interfacial diffusion of Ga at the Ru(0001)/TiN(111) coincidence interface with Ti-terminated TiN, surface cell ratio 16:13, misorientation 13.9°, ε1 = 0.3% and ε2 = 0.3% in TiN by RPBE (remark: the same calculation in r2SCAN missed its lab check; an idealized interface) -> Ga_Ru–V_Ru pair migration barrier along [2-1-10] 2.01 eV, Ga_Ru–V_Ru pair migration barrier along [01-10] 2.01 eV
Ga diffusion along the Σ7 (21-30)[0001] symmetric tilt grain boundary in hcp Ru by r2SCAN (remark: this method missed its lab check) -> Ga_Ru–V_Ru pair migration barrier along [4-510] 2.62 eV